{"compound": "RbCsSc2S4", "space_group": "P-6m2", "method": "DFT (r2SCAN)", "static dielectric constant κ": 13.4}
{"compound": "CaMg2H6", "space_group": "P4/mmm", "system": "+0.8% biaxial strain in the (110) plane", "method": "DFT (PBEsol)", "static dielectric constant κ": 13.2}
{"compound": "MgBi2O4", "space_group": "C2/m", "method": "DFT (PBEsol)", "static dielectric constant κ": 29.0}
{"compound": "PbTiF6", "space_group": "Fm-3m", "method": "DFT (PBEsol)", "static dielectric constant κ": 13.4}
{"compound": "Li2ZnGeTe4", "space_group": "I-42m", "method": "DFT (r2SCAN)", "remark": "doubtful", "static dielectric constant κ": 9.6}
{"compound": "KSr2O6I", "space_group": "R-3", "system": "+1.5% biaxial strain in the (11-20) plane", "method": "DFT (PBEsol)", "static dielectric constant κ": 10.6}
{"compound": "KNa2LaI6", "space_group": "R3", "system": "+0.5% biaxial strain in the (0001) plane", "method": "DFT (PBEsol)", "static dielectric constant κ": 7.0}
{"compound": "Zn3Al2Te6", "space_group": "R3", "method": "DFT (r2SCAN)", "static dielectric constant κ": 9.9}
{"compound": "Cs2NaInH6", "space_group": "Fm-3m", "method": "r²SCAN+D3(BJ)-ATM", "static dielectric constant κ": 9.4}
{"compound": "rhombohedral BiAlO3", "space_group": "R3c", "method": "DFT (PBEsol)", "static dielectric constant κ": 54.0, "experiment": "static permittivity 94.2 (rhombohedral, ceramic, 298 K)"}
{"compound": "KRbSrZn2Se4", "space_group": "Cm", "method": "DFT (r2SCAN)", "static dielectric constant κ": 9.8}
{"compound": "MgV2S6", "space_group": "C2/m", "system": "+3% biaxial strain in the (001) plane, other dimensions held", "method": "DFT (r2SCAN)", "remark": "doubtful", "static dielectric constant κ": 20.7}